First-principles data

W (Pm3̄n, No. 223), interstitial lithium (Liᵢ) diffusion; PBEsol on r2SCAN geometries (remark: the same calculation in r2SCAN missed its lab check); energy of the highest saddle above the substitutional guest: 3.50 eV
gaseous MoF4(NH2), name: amidotetrafluoromolybdenum; G0W0@ωB97X-D3(BJ)//ωB97X-D3(BJ) (remark: not checked against measurements); binding energy of occupied level 7 (counted from the highest, with levels of like energy grouped): 15.7 eV; binding energy of occupied level 8 (counted from the highest, with levels of like energy grouped): 16.2 eV; binding energy of occupied level 9 (counted from the highest, with levels of like energy grouped): 17.0 eV; binding energy of occupied level 10 (counted from the highest, with levels of like energy grouped): 17.7 eV; binding energy of occupied level 11 (counted from the highest, with levels of like energy grouped): 18.7 eV; binding energy of occupied level 12 (counted from the highest, with levels of like energy grouped): 28.0 eV
β-PbF2(111), reaction Pb(OCH3)* + F* + CH3OH(g) → Pb(OCH3)2* + HF(g) at a top Pb atom (originally bonded to 7 F), 1.35 nm² cell; HSE06-D3(BJ)//r2SCAN+rVV10 (remark: not checked against measurements; may include a rearrangement of the surface); reaction energy of the ligand's uptake: 0.57 eV
pristine (001) facet of anatase TiO₂, etch step *TiBr2 + HBr(g) → *TiBr2-Br + H (on 1 O), where Br is shared with Ti (HBr splitting its H-Br bond; once the site has reacted with 2 HBr), periodic surface cell, 1.28 nm² in area; r2SCAN+rVV10 (remark: the reference surface relaxed to a lower form; the surface is metastable, as it has a lower form); length of the new Ti-Br bond in the product: 2.74 Å
Ta migration along the Σ5 (210)[001] symmetric tilt grain boundary in fcc Ir; RPBE (remark: the same calculation in r2SCAN missed its lab check); segregation energy from its most stable site in bulk Ir (negative if bound): -0.16 eV
reaction Hf(NH2)CpCl3* → HfCpCl3* + NH2* on Hf/N-terminated HfN(100); r2SCAN+rVV10//rev-vdW-DF2 (remark: this method puts whole depositions too far uphill); reaction energy (each species adsorbed separately): 0.03 eV
the gas-phase abstraction CrO2Cl2 + CH3 → CrO2Cl + CH3Cl; transition-state theory with Eckart tunneling on ωB97M-V//ωB97X-D3(BJ) (remark: not checked against measurements); log10 of the rate constant in cm³ molecule⁻¹ s⁻¹ (100 °C, high-pressure limit): -13.1; log10 of the rate constant in cm³ molecule⁻¹ s⁻¹ (200 °C, high-pressure limit): -12.9; log10 of the rate constant in cm³ molecule⁻¹ s⁻¹ (300 °C, high-pressure limit): -12.7; log10 of the rate constant in cm³ molecule⁻¹ s⁻¹ (400 °C, high-pressure limit): -12.6
gaseous InBr3(SMe2), name: tribromo(dimethyl sulfide)indium; G0W0@ωB97X-D3(BJ)//ωB97X-D3(BJ); binding energy of occupied level 1 (counted from the highest, with levels of like energy grouped): 10.3 eV
tetragonal (P42/nmc) ZrO2 with La on 6.25% of the cation sites and W on 3.12% of the cation sites, stress-free, one quasi-random Zr29La2WO64 cell; PBEsol (remark: the same calculation in r2SCAN+rVV10 missed its lab check); energy relative to the polar Pca21 phase: -7.8 meV per formula unit
MgF₂ (P4₂/mnm, No. 136), rutile structure, uniaxial tensile stress along [110]; r²SCAN (remark: past the first instability in r2SCAN); distance between the Mg-F neighbours that the load stretches most (at 10% tensile strain): 2.211 Å; distance between the Mg-F neighbours that the load stretches most (at 12.5% tensile strain): 2.287 Å; distance between the Mg-F neighbours that the load stretches most (at 15% tensile strain): 2.372 Å; distance between the Mg-F neighbours that the load stretches most (at 17.5% tensile strain): 2.463 Å
atomic silicon on the Ni-terminated (100) surface of δ-Ni₂Si (lattice axes b < a < c), precovered with 3.8 SiCl per nm², slab area 1.05 × 10⁻¹⁴ cm² per cell; rev-vdW-DF2 (remark: this method missed its lab check on clean surfaces; the surface itself rearranges); change in adsorption energy from the clean surface (positive if weaker): -0.06 eV
sandwich of non-crystalline ZrO₂ between TiN(001) slabs (oxygen content raised by 5.2 atoms per nm²), Ti atom (bonded to 1 O at 1.97 Å and 5 N at 2.10 to 2.15 Å; 2.0 Å from the defect's centre; in the electrode's outer plane) at an O vacancy (2.0 Å into the amorphous ZrO2 from the electrode's outer plane) in a stack; LAK ΔSCF on r2SCAN geometries (remark: atoms' shifts narrowly missed their lab check; one small model of the interface; includes a wider rearrangement of the stack; atoms move off their sites; the defect has rebonded away from its first site); core-level Ti 2p3/2 binding energy (from the Fermi level, calibrated to one measured line): 455.77 eV; core-level Ti 2p binding-energy shift (relative to the mean line inside the electrode without the defect): 0.81 eV
C₂H₅(ads) → CH₃CH(ads) + H(ads) on Al/Cu-terminated θ-CuAl₂(101); rev-vdW-DF2 (remark: not checked against measurements); reaction energy (each species adsorbed separately): 0.55 eV
gaseous Pt(NH2)(acac)⁻, doublet, anion of: (acetylacetonato)(amido)platinum; ωB97X-D3(BJ); Pt-N distance: 1.966 Å; shortest Pt-O distance (center to ligand): 2.122 Å; longest Pt-O distance (center to ligand): 2.372 Å; smallest N-Pt-O angle: 115 degrees; largest N-Pt-O angle: 164 degrees; O-Pt-O angle: 81 degrees
2H-MoS₂ (P6₃/mmc, No. 194), selenium dopant on a sulfur site (Se(S)), 2H polytype, at the measured lattice, charge 0, atom: S with 3 Mo at 2.40 Å, 3.4 Å from the defect; r²SCAN; Bader charge of S (ground state): -0.63 e; change in the Bader charge of S (from the perfect crystal): -0.01 e
amorphous ternary oxide containing indium and zinc in a mole ratio of 1 to 3, O atom (bonded to 2 In and 2 Zn; 3.16 Å from the defect) at an O vacancy holding one H (charge -1; as H on metal; the missing O was bonded to 1 In and 3 Zn; nearest metals Zn at 1.5 Å, Zn at 1.9 Å, In at 2.2 Å, Zn at 2.7 Å and Zn at 2.9 Å); r²SCAN (remark: such values missed their lab check; a learned potential made the glass; it may ionize in a larger cell; metals trap two of the electrons, and in HSE06 such forms are almost never as stable as charge +1; the sign means little, as η is near 1); quadrupole coupling C_Q of ¹⁷O: -0.86 MHz; field-gradient asymmetry η: 0.93
InP (F-43m) with Ga on 3.12% of the In sites (6.1×10²⁰ cm⁻³), periodic array of neutral dopants, at the undoped r2SCAN+rVV10 lattice, no spin-orbit coupling; LAK on r2SCAN geometries (remark: not checked against measurements); number of free carriers per dopant in the host's bands: 0.00
TiC (Fm3̄m, No. 225), rhodium diffusion via vacancies, at a Ti lattice site with a paired Ti vacancy, rich limits bounded by the pure elements or by spontaneously forming vacancies, no competing compounds included; RPBE on r2SCAN geometries (remark: the same calculation in r2SCAN missed its lab check; an upper bound; a lower path may be missing; diffusion in real samples may be far faster); activation energy of diffusion with equilibrium vacancies (Ti-rich): 8.40 eV; activation energy of diffusion with equilibrium vacancies (C-rich): 7.90 eV
amorphous ternary oxide containing indium and gallium in a mole ratio of 1 to 5, Ga atom (bonded to 4 O; 3.62 Å from the defect) at an O vacancy holding one H (charge +1; as H on metal; the missing O was bonded to 4 Ga; nearest metals Ga at 1.9 Å, Ga at 2.2 Å, Ga at 2.3 Å, Ga at 2.5 Å and Ga at 3.3 Å); r²SCAN (remark: not checked against measurements; a learned potential made the glass; without the cell's charged background, about 0.2 eV higher per unit of positive charge; with the core hole its sign may differ); initial-state Ga 1s binding-energy shift (relative to its element's mean in the defect-free film): 0.07 eV; initial-state Ga 1s binding-energy shift (relative to the same atom without the defect): -0.10 eV
amorphous TiSi2O6, one Kr atom, at one cell's bottleneck, in a ring of 2 Ti, 4 Si and 6 O atoms, centred 1.86 Å from the nearest atom of the undisturbed glass, closest contact Kr to O 2.73 Å; r2SCAN+rVV10 (remark: not checked against measurements; a learned potential made the glass); barrier to permeation (highest point of the easiest path through the glass, relative to the free gas): 1.97 eV; barrier to diffusion (highest point of the easiest path through the glass, relative to the lowest site): 2.25 eV; zero-point correction to the barrier to permeation: 0.02 eV
3-atom Rh cluster on hydroxylated monoclinic HfO₂(1̄11), with 2.3 terminal OH and 2.3 bridging OH per nm², unreacted with the surface; PBEsol (remark: the same calculation in r2SCAN+rVV10 missed its lab check; rests on an intact structure that is metastable against reacting with the surface); energy of the heaped or upright form less the flat-lying form: -0.04 eV
Mo(PF3)3 adsorbed on Mo/Si-terminated tetragonal MoSi2(110); optB88-vdW//rev-vdW-DF2 (remark: the same calculation in rev-vdW-DF2 missed its lab check; a ligand is bound by another atom than usual); formation energy (against Mo(s), HF(g), PH3(g) and H2(g)): -7.99 eV
hydroxylated α-Al₂O₃(0001) slab carrying 15.3 bridging OH groups per square nanometer of surface, C atom (bonded to H and 2 C; one of 3 alike) of intact adsorbed In(acac)3, adsorbed at an areal density of 0.73/nm²; HSE06 ΔSCF on r2SCAN+rVV10 geometries (remark: its lab check passed, but had no case like this); core-level C 1s binding energy (from the vacuum level of the adsorbate-free surface, calibrated to one measured line): 288.64 eV
low quartz (SiO₂), magnesium–lithium defect pair (Mg(Si)–Liᵢ), charge 0, spin 1/2, about C1 symmetry, nucleus: O with 1 Si at 1.67 Å and 1 Mg at 1.99 Å, with the most spin; HSE06; isotropic ¹⁷O hyperfine coupling a: -43.3 MHz; axial ¹⁷O hyperfine coupling b (A∥ = a + 2b): -132 MHz; quadrupole coupling eQVzz/h of ¹⁷O: -15.1 MHz; field-gradient asymmetry η: 0.44; net spin on the atom (in its Voronoi cell): 0.884 electrons; net s spin on the atom (in its PAW sphere): 0.012 electrons
B diffusion along the Cu(111)/Ta-terminated WC-type TaN(0001) coincidence interface, domain-matched at 4:3 surface unit cells, 30° twist, TaN carrying strains of -0.6% and -0.6%; r²SCAN (remark: this method missed its lab check; an idealized interface; may depend on the cell's width); migration barrier of the interstitial B (along [-101]): 0.45 eV; migration barrier of the interstitial B (along [1-21]): 0.45 eV
short-circuited TaC(111)/Zn₀.₆₇Mg₀.₃₃O(0001)/TaC(111) capacitor with a wurtzite film and Ta-terminated electrodes, 8 cation layers thick, ordered alloy with zigzag minority-cation chains, rock-salt TaC strained to match the film, single domain; PBEsol with a finer k-mesh on r2SCAN+rVV10 geometries (remark: the same calculation in HSE06 missed its lab check; an interface reacted; a band edge is near the Fermi level in r2SCAN+rVV10, so carriers may spill into the film); electron barrier (interface that the polarization points away from): -0.24 eV; electron barrier (interface that the polarization points toward): -0.49 eV; hole barrier (interface that the polarization points away from): 1.87 eV; hole barrier (interface that the polarization points toward): 2.12 eV
hydrogenated amorphous silicon (a-Si:H) containing 10% hydrogen (H₁₂Si₁₀₈ supercell), reaction Si-Si + HBr → Si-Br + H-Si of one molecule with one Si-Si bond, at one 2.43 Å bond picked for a low transition state, with the attacked Si bonded to 4 Si, and the leaving Si to 4 Si at angles of 94°, 104° and 126° to the bond, with the molecule beside it, before it reacts; r2SCAN+rVV10 (remark: a learned potential made the glass); distance from the attacked Si to the leaving Si: 2.45 Å; distance from the attacked Si to the molecule's Br: 3.55 Å; distance from the molecule's Br to the transferred H: 1.44 Å; distance from the leaving Si to the transferred H: 2.86 Å
adsorbate-free β-Si₃N₄(0001), C atom (in C2H5; bonded to 2 H and C, and to Si of the surface; one of 3 alike) of reacted AlEt3 (split into Al (on N) and 3 × C2H5 (on Si)), adsorbed at an areal density of 0.67/nm²; r2SCAN+rVV10 (remark: the surface is metastable, as it has a lower form; other products may be lower); bond length C-H: 1.10 Å; bond length C-C: 1.53 Å; bond length C-Si (to the surface): 1.88 Å; height above the adsorbate-free surface's top heavy atom: 1.5 Å
SiH2Cl adsorbed on Ru/Si-terminated CsCl-type RuSi(110) precovered with 16.5 Ru per nm², 0.97 nm² cell; rev-vdW-DF2 (remark: the program warned about an electronic state; an adsorbed state may be short-lived); shortest bond from adsorbate Si to surface Ru: 2.30 Å; shortest bond from adsorbate Cl to surface Ru: 2.34 Å; Si-H bond length within the adsorbate: 1.50 Å; Si-Cl bond length within the adsorbate: 2.28 Å
ZrSSe (Se-Zr-S from the bottom) on SnSe₂ bilayer with the SnSe₂ layer on AbC and the ZrSSe layer on BcA sites, site order bottom to top, uppercase = anion, coherently strained layers; LDA (remark: not checked against measurements); energy relative to AbC AbC stacking: 28.38 meV per unit cell; interlayer spacing between the facing atomic planes: 2.931 Å; electrostatic potential step (vacuum above minus below): 157.7 mV; interlayer shear mode of rigid layers: 13.2 cm-1; interlayer breathing mode of rigid layers: 33.2 cm-1
Ge(111) with a monolayer of H (one on each outermost Ge atom), etch step (*Ge)GeH2Cl + HCl(g) → *GeH + GeH2Cl2(g) (HCl breaking the last Ge-Ge back bond), simulation box with 1.25 nm² in-plane area; HSE06-D3(BJ)//r2SCAN+rVV10 (remark: not checked against measurements); adsorption energy before reaction (negative if bound): -0.27 eV; reaction energy (from the separated reactants to the separated products): 0.17 eV; reaction energy (from the separated reactants to the adsorbed products, before desorption): -0.18 eV; desorption energy of the gaseous product: 0.35 eV
amorphous ternary oxide containing gallium and zinc in a mole ratio of 1 to 5, Ga atom (bonded to 4 O; 3.32 Å from the defect) at an O vacancy holding one H (charge -1; as H on metal; the missing O was bonded to 2 Ga and 1 Zn; nearest metals Ga at 1.6 Å, Zn at 2.0 Å, Ga at 2.9 Å, Zn at 3.0 Å and Zn at 3.3 Å); HSE06 on r2SCAN geometries (remark: such values missed their lab check; a learned potential made the glass; metals trap two of the electrons, and in HSE06 such forms are almost never as stable as charge +1); quadrupole coupling C_Q of ⁷¹Ga: -19.7 MHz